First-principles data

Calculations on Zr3NbIn2 (space group Cmmm, no. 65) with DFT (r2SCAN) yield a states at the Fermi level per eV per atom of its element (Zr 4d) of 0.65, a states at the Fermi level per eV per atom of its element (Nb 4d) of 1.09, a states at the Fermi level per eV per atom of its element (In 5s) of 0.014 and a states at the Fermi level per eV per atom of its element (In 5p) of 0.19.
With DFT (r2SCAN), we obtain for Ti5Sb3S (space group P63/mcm, no. 193) a states at the Fermi level per eV per atom of its element (Ti 3d) of 1.02, a states at the Fermi level per eV per atom of its element (Sb 5s) of 0.010, a states at the Fermi level per eV per atom of its element (Sb 5p) of 0.080 and a states at the Fermi level per eV per atom of its element (S 3p) of 0.091.
With DFT (r2SCAN), we obtain for Pt19Ge12 (space group C2, no. 5) a states at the Fermi level per eV per atom of its element (Pt 5d) of 0.24, a states at the Fermi level per eV per atom of its element (Ge 4s) of 0.063 and a states at the Fermi level per eV per atom of its element (Ge 4p) of 0.23.
Calculations on La2RhIrP2O2 (space group P-4m2) with DFT (r2SCAN) yield a states at the Fermi level per eV per atom of its element (La 5d) of 0.15, a states at the Fermi level per eV per atom of its element (La 4f) of 0.058, a states at the Fermi level per eV per atom of its element (Rh 4d) of 1.10, a states at the Fermi level per eV per atom of its element (Ir 5d) of 0.97, a states at the Fermi level per eV per atom of its element (P 3p) of 0.43 and a states at the Fermi level per eV per atom of its element (O 2p) of 0.031.
With DFT (r2SCAN), we obtain for Ti6AuSn (space group Pm-3, no. 200) a states at the Fermi level per eV per atom of its element (Ti 3d) of 0.71, a states at the Fermi level per eV per atom of its element (Au 5d) of 0.046, a states at the Fermi level per eV per atom of its element (Sn 5s) of 0.014 and a states at the Fermi level per eV per atom of its element (Sn 5p) of 0.12.
Calculations on GdAg2Zn3 (space group P6/mmm, no. 191) with DFT (r2SCAN) yield a states at the Fermi level per eV per atom of its element (Gd 5d) of 1.16, a states at the Fermi level per eV per atom of its element (Gd 4f) of 0.061, a states at the Fermi level per eV per atom of its element (Ag 4d) of 0.047 and a states at the Fermi level per eV per atom of its element (Zn 3d) of 0.008.
Calculations on Fe3Rh2Ir6 (space group P-1) with DFT (r2SCAN) yield a states at the Fermi level per eV per atom of its element (Fe 3d) of 0.60, a states at the Fermi level per eV per atom of its element (Rh 4d) of 0.77 and a states at the Fermi level per eV per atom of its element (Ir 5d) of 0.76.
Calculations on Pd3Zn3Si (space group R-3m, no. 166) with DFT (r2SCAN) yield a states at the Fermi level per eV per atom of its element (Pd 4d) of 0.19, a states at the Fermi level per eV per atom of its element (Zn 3d) of 0.006 and a states at the Fermi level per eV per atom of its element (Si 3p) of 0.52.